Simulation summary

According to MS-B86bl, a neutral Ti vacancy in Sc4TiAl3 [P4/mmm] (32-atom cell) has a density of electronic states g(E) within roughly 0.4 eV on either side of the Fermi level of 0.576 states/eV per atom, a spin polarization ratio near the Fermi energy of -0.12 %, a total magnetic moment per cell of 9.471 μ_B and a maximum local spin moment of 1.571 μ_B.
According to DFT-r2SCAN, LiTaIrAl (110) [F-43m] (film thickness 10.8 Å) has a specific surface energy of 2.5 J m-2.
According to DFT-HSE06, MgIn8 (001) [I4/mmm] (film thickness 7.3 Å) has a specific surface energy of 0.3 J m-2.
At the DFT (LDA) level, TaRuCu2 [I4/mmm] shows a density of electronic states g(E) within roughly 0.2 eV on either side of the Fermi level of 0.396 states/eV per atom and an average band velocity magnitude at E_F of 4.452 10⁵ m/s.
According to DFT-HSE06, the (100) surface of FePd2Cu [I4/mmm] (7.8 Å film) (remark: doubtful: the cells may be in different spin or electronic states, so their differences needn't come from the stated change) has a net magnetic moment μ of 1.0 μB per atom.
At the DFT-HSE06 level, Ba3CaRu4O12 [Amm2] (remark: doubtful) shows a net magnetic moment μ of 0.4 μB per atom.
At the r2SCAN+rVV10 level, Al incorporated on the As sublattice in BaSbAs [P3m1] (substitution level 1/9) (remark: doubtful: the cells may differ in a second way, such as a distortion that only some of them made, so their differences needn't come from the stated change) shows a density of electronic states g(E) within roughly 0.4 eV on either side of the Fermi level of 0.396 states/eV per atom.
According to r2SCAN+D4, La4Cs4SeS3Te4 [R3m] has a volume of 38 Å3/atom.
According to DFT-r2SCAN, Au2Sn3 (0001) [P6_3/mmc] (film thickness 19.7 Å) has a specific surface energy of 0.5 J m-2.
According to PET-OMat-S (machine-learned potential), a neutral Si vacancy in Cu2PdSiTe4 [I-42m] (32-atom cell, from the pure elements) has a defect formation energy of 1.2 eV.
At the BEEF-vdW level, Au7Ag5 (010) [C2/m] (film thickness 8.6 Å) (remark: doubtful) shows a density of electronic states g(E) within roughly 0.2 eV on either side of the Fermi level of 0.339 states/eV per atom.
At the DFT-r2SCAN level, Ca2CdAsSb [Cmc21] shows a unit cell dimension a of 4.434 Å, a cell length b of 16.58 Å and a lattice parameter c of 7.611 Å.
According to DFT-r2SCAN, TiCo [Pnma] has a unit cell dimension a of 5.222 Å, a cell length b of 4.092 Å, a lattice parameter c of 4.860 Å, a calculated density of 6.830 g/cc, an average nearest-neighbor distance of 2.370 Å and a minimum nearest-neighbour distance of 2.370 Å.
At the DFT-r2SCAN level, Fe incorporated on the Au sublattice in A15 V3Au (substitution level 1/8) shows a unit cell dimension a of 4.814 Å, an average distance from the dopant site to its 12 nearest neighbors of 2.592 Å and a relative change in volume per atom of -1.622 %.
According to DFT (LDA), a neutral Ga interstitial in Ga3Al4P2As5 [R3m] (56-atom cell, from the pure elements) (remark: doubtful: it includes the strain energy of another functional's geometry) has a defect formation energy of 2.5 eV.
At the DFT-HSE06 level, ScWCr4 [F-43m] shows a density of electronic states g(E) within roughly 0.4 eV on either side of the Fermi level of 0.411 states/eV per atom, a VRH shear modulus G of 80.47 GPa, an aggregate Young's modulus Y (VRH) of 217.5 GPa, a C11 of 317.6 GPa, a C12 of 206.6 GPa and a C44 of 103.2 GPa.